First-principles data

Calculations on interstitial C diffusion in V$_2$N in P$\bar{3}$1m, No. 162 (on the way C takes a site of N and pushes that atom out, at the highest saddle for diffusion along [001], C next to 6 V, host N displaced off the lattice sites) with r2SCAN yield a vibrational energy ħω of C in the fixed host (lowest of three modes) of 80 meV, a vibrational energy ħω of C in the fixed host (middle of three modes) of 84 meV and a vibrational energy ħω of C in the fixed host (highest of three modes) of 88 meV. With r2SCAN, we obtain for C at a vacancy trap on the Ti sublattice of Ti$_2$AlN in P6$_3$/mmc, No. 194 (C next to 3 Al and 3 Ti) a vibrational energy ħω of C in the fixed host (lowest of three modes) of 62 meV, a vibrational energy ħω of C in the fixed host (middle of three modes) of 67 meV and a vibrational energy ħω of C in the fixed host (highest of three modes) of 67 meV. Calculations on C at a vacancy trap on the Ta sublattice of Ta$_4$N$_5$ in I4/m, No. 87 (C next to 1 N, host N displaced off the lattice sites) with r2SCAN yield a vibrational energy ħω of C in the fixed host (lowest of three modes) of 36 meV, a vibrational energy ħω of C in the fixed host (middle of three modes) of 96 meV and a vibrational energy ħω of C in the fixed host (highest of three modes) of 171 meV.